DFT results

| Compound | Space group | Functional | Result |
|---|---|---|---|
| PdNi₃Ti₂ZrAs₄ | Pm | r²SCAN | principal EFG component Vzz at the Zr site -2.75 ×10²¹ V/m²; EFG asymmetry (Zr) 0.34; magnitude of the Zr quadrupole coupling constant 11.7 MHz; Zr NQR frequency ν_NQR (highest line) 3.43 MHz |
| C₂₀H₃₀Cl₂O₂P₂Pt | P1̄ | r2SCAN+rVV10 | P 3p orbital occupancy per atom 2.3; P 3p-band center vs. VBM (occupied states) -4.46 eV; O 2p orbital occupancy per atom 4.9; O 2p-band center vs. VBM (occupied states) -4.77 eV; Cl 3p orbital occupancy per atom 5.4; Cl 3p-band center vs. VBM (occupied states) -2.48 eV |
| Pd₉V₂Te | P4/mmm | r²SCAN | mean Bader charge on vanadium atoms 1.29 e; mean Bader charge on palladium atoms -0.31 e; mean Bader charge on tellurium atoms 0.21 e |
| MoIr2Ge3 | Pmc21 | r²SCAN | density of states at the Fermi energy 0.76 per eV per atom |
| Nb4SnC2Te | P-6m2 | r²SCAN | unscreened intraband plasma energy 4.47 eV; smallest principal value of unscreened ħω_p 3.64 eV; lowest-energy plasmon 20.00 eV; plasmonic figure of merit −ε′/ε″ at 633 nm 0.24; solar-weighted absorptance of an optically thick sample 40 %; visible light transmittance of a 10 nm film 25 % |
| SnSc₄AsSe₂ | P2/m | r²SCAN | maximum ρλ over the transport axes 23.9 ×10⁻¹⁶ Ω m² |
| Zr6NiSb2 | P-62m | r²SCAN | interband imaginary permittivity ε″ at 0.5 eV 41; interband imaginary permittivity ε″ at 0.75 eV 34; interband imaginary permittivity ε″ at 1 eV 31; interband imaginary permittivity ε″ at 1.25 eV 33; interband imaginary permittivity ε″ at 1.5 eV 30; interband imaginary permittivity ε″ at 2 eV 20 |
| CoO₂H₂ | C2/m | r2SCAN+U+rVV10 shifted to the HSE06 gap | direct-transition absorption onset at α = 1 × 10⁴ cm⁻¹ 4.75 eV; theoretical onset energy in excess of the band gap Eg 0.43 eV; direct-transition absorption onset at α = 10 × 10⁴ cm⁻¹ 5.98 eV; 589 nm absorption coefficient due to k-conserving transitions 0.00 per μm; photovoltaic efficiency limit of a 0.5 μm film from direct optical transitions 0.0 % |
| γ-Ge₃N₄ | Fd3̄m | r²SCAN | Ge 4s orbital occupancy per atom 0.8; Ge 4s-band center vs. VBM (occupied states) -8.83 eV; Ge 4p orbital occupancy per atom 1.2; Ge 4p-band center vs. VBM (occupied states) -4.31 eV; N 2p orbital occupancy per atom 4.3; N 2p-band center vs. VBM (occupied states) -3.24 eV |
| C₁₀H₂₂N₄S₂ | P2₁/c | r2SCAN+rVV10 | electron effective mass mn* (density of states) 6.9 m_e; NC (300 K) 4.6e+20 cm⁻³; energy separation between the two lowest conduction bands 0.00 eV; hole mass 11 m_e; valence-band density-of-states effective mass 13 m_e; VB effective density of states at 300 K 1.2e+21 cm⁻³ |
| BaPO3F | P21/c | r²SCAN | mean Bader charge on barium atoms 1.72 e; mean Bader charge on phosphorus atoms 3.86 e; mean Bader charge on oxygen atoms -1.57 e; mean Bader charge on fluorine atoms -0.86 e |
| Rb3LaBi2Te6 | C2/m | r2SCAN+rVV10 | mean Bader charge on rubidium atoms 0.77 e; mean Bader charge on lanthanum atoms 1.76 e; mean Bader charge on bismuth atoms 0.91 e; mean Bader charge on tellurium atoms -0.98 e |
| AlSrBa₂O | P4/mmm | r2SCAN+rVV10 | theoretical energy gap 0.00 eV |
| In₅Ir₂La | Immm | r²SCAN | absorption cross section per unit volume of a small sphere in water from 400 to 700 nm 16 μm²/μm³; absorption cross section per unit volume of a small sphere in water from 700 to 1350 nm 5.9 μm²/μm³ |
| TiBiSe₂ | P2/c | r²SCAN | density of states at the Fermi energy 0.50 per eV per atom |
| TaIrSr₂O₆ | C2/m | r²SCAN | shortest Ta–O distance 1.97 Å; shortest Ir–O distance 2.04 Å; shortest Sr–O distance 2.54 Å |